First-principles data

We ran r2SCAN on Sc4Ni3Ga16 [P4/mmm] and found that its 3d-projected local density of states at the Fermi level per eV per scandium atom is 0.43, its 3d-projected local density of states at the Fermi level per eV per nickel atom is 0.32, its 4s-projected local density of states at the Fermi level per eV per gallium atom is 0.062 and its 4p-projected local density of states at the Fermi level per eV per gallium atom is 0.13.

We ran r2SCAN on La2In3Si2 [C2/m] and found that its 5d-projected local density of states at the Fermi level per eV per lanthanum atom is 0.47, its 4f-projected local density of states at the Fermi level per eV per lanthanum atom is 0.082, its 5s-projected local density of states at the Fermi level per eV per indium atom is 0.061, its 5p-projected local density of states at the Fermi level per eV per indium atom is 0.22 and its 3p-projected local density of states at the Fermi level per eV per silicon atom is 0.17.